{"compound": "gas-phase reaction Hf(MeCp)2(CH3)2 + Si(NH2)4 → Hf(MeCp)(CH3)2(NH2) + Si(NH2)3(cyclo[C(CH3)CHCHCHCH])", "system": "second reactant: a molecular model of an amino group; surface modeled: silicon nitride", "method": "ωB97X-D3(BJ)", "remark": "another of the model's groups binds in the highest saddle, which may lie too low", "activation entropy at 298 K and 1 bar (from separated reactants, singlet path) [J/(mol K)]": -193.6, "zero-point contribution to the activation enthalpy (from separated reactants, singlet path) [kJ/mol]": 6.5}
{"compound": "gas-phase protolysis Ru(CH3)Cp(CO)2 + HI → Ru(CH3)I(CO)2 + CpH", "method": "ωB97X-D3(BJ)", "activation entropy at 298 K and 1 bar (from separated reactants, singlet path) [J/(mol K)]": -146.9, "zero-point contribution to the activation enthalpy (from separated reactants, singlet path) [kJ/mol]": 1.7}
{"compound": "homogeneous gas reaction in which ReF₆ and Al(C₂H₅)₃ swap ligands to yield Re(C₂H₅)F₅ and Al(C₂H₅)₂F", "method": "ωB97X-D3(BJ)", "activation entropy at 298 K and 1 bar (from separated reactants, doublet path) [J/(mol K)]": -192.8, "zero-point contribution to the activation enthalpy (from separated reactants, doublet path) [kJ/mol]": 10.1}
{"compound": "protonolysis reaction TiFI₃(g) + HF(g) → TiF₂I₂(g) + HI(g)", "method": "ωB97X-D3(BJ)", "activation entropy at 298 K and 1 bar (from separated reactants, singlet path) [J/(mol K)]": -130.3, "zero-point contribution to the activation enthalpy (from separated reactants, singlet path) [kJ/mol]": -7.3}
{"compound": "gas-phase reaction CoCp2 + SiF(OSiH3)3 → CoCpF + Si(OSiH3)3(cyclo[CHCHCHCHCH])", "system": "second reactant: a molecular model of a fluoride; surface modeled: silica", "method": "ωB97X-D3(BJ)", "remark": "spin-contaminated", "activation entropy at 298 K and 1 bar (from separated reactants, doublet path) [J/(mol K)]": -205.6, "zero-point contribution to the activation enthalpy (from separated reactants, doublet path) [kJ/mol]": 4.8}
{"compound": "homogeneous gas reaction in which TiH₃I and SiH₄ swap ligands to yield TiH₄ and SiH₃I", "method": "ωB97X-D3(BJ)", "activation entropy at 298 K and 1 bar (from separated reactants, singlet path) [J/(mol K)]": -140.7, "zero-point contribution to the activation enthalpy (from separated reactants, singlet path) [kJ/mol]": 8.0}
{"compound": "gas-phase reaction MoOCl4 + Si(CH3)(OSiH3)3 → Mo(OSi(OSiH3)3)(CH3)Cl4", "system": "second reactant: a molecular model of a methyl; surface modeled: a low-k organosilicate", "method": "ωB97X-D3(BJ) (ωB97X-V for some structures)", "activation entropy at 298 K and 1 bar (from separated reactants, singlet path) [J/(mol K)]": -199.8, "zero-point contribution to the activation enthalpy (from separated reactants, singlet path) [kJ/mol]": 0.3}
{"compound": "protonolysis reaction In(CH₃)₂F(g) + HF(g) → In(CH₃)F₂(g) + CH₄(g)", "method": "ωB97X-D3(BJ)", "activation entropy at 298 K and 1 bar (from separated reactants, singlet path) [J/(mol K)]": -135.3, "zero-point contribution to the activation enthalpy (from separated reactants, singlet path) [kJ/mol]": -1.7}
{"compound": "protonolysis reaction Ta(NH₂)₂Cl₃(g) + NH₃(g) → Ta(NH₂)₃Cl₂(g) + HCl(g)", "method": "ωB97X-D3(BJ)", "activation entropy at 298 K and 1 bar (from separated reactants, singlet path) [J/(mol K)]": -151.7, "zero-point contribution to the activation enthalpy (from separated reactants, singlet path) [kJ/mol]": -5.5}
{"compound": "gas-phase abstraction by O from the cobalt complex Co(tmeda)Cl₂, yielding Co(CH₃N(CH₂)CH₂CH₂N(CH₃)CH₃)Cl₂ and OH", "system": "tmeda: tetramethylethylenediamine", "method": "ωB97X-D3(BJ)", "remark": "spin-contaminated", "activation entropy at 298 K and 1 bar (from separated reactants, doublet path) [J/(mol K)]": -166.8, "zero-point contribution to the activation enthalpy (from separated reactants, doublet path) [kJ/mol]": -6.4}
{"compound": "gas-phase ligand exchange MoH2(EtCp)2 + SiH3N(CH3)2 → MoH(N(CH3)2)(EtCp)2 + SiH4", "method": "ωB97X-D3(BJ)", "activation entropy at 298 K and 1 bar (from separated reactants, singlet path) [J/(mol K)]": -227.8, "zero-point contribution to the activation enthalpy (from separated reactants, singlet path) [kJ/mol]": 8.5}
{"compound": "homogeneous gas reaction in which WO(C₂H₅)F₃ and Zn(C₂H₅)₂ swap ligands to yield WO(C₂H₅)₂F₂ and Zn(C₂H₅)F", "method": "ωB97X-D3(BJ)", "activation entropy at 298 K and 1 bar (from separated reactants, singlet path) [J/(mol K)]": -197.3, "zero-point contribution to the activation enthalpy (from separated reactants, singlet path) [kJ/mol]": 3.7}